Crystal	Symmetry	System	Method	Remark	Result
wurtzite ZnO(10-10) bearing 11.9 F per nm² after fluorination	-	surface Zn atom (bonded to 2 F and 2 O, and to Br of the adsorbate; 2.6 Å below the adsorbate-free surface's top heavy atom) beside reacted HBr (split into Br (on Zn) and H (on O)), surface coverage 0.75 nm⁻²	r2SCAN on r2SCAN+rVV10 geometries	the surface is metastable, as it has a lower form; other products may be lower	ground-state partial charge on Zn from Bader analysis 1.35 e; Zn Bader charge (core-hole state, incl. hole charge) 1.93 e
zinc-blende ZnSe	F-43m	vacancy-vacancy pair (V_Se–V_Zn), charge 0, atom: Zn with 3 Se at 2.37 to 2.39 Å, 3.0 Å from the defect	r2SCAN	-	ground-state q_Bader(Zn) 0.77 e; Zn Bader charge variation ΔQ with respect to the perfect lattice -0.03 e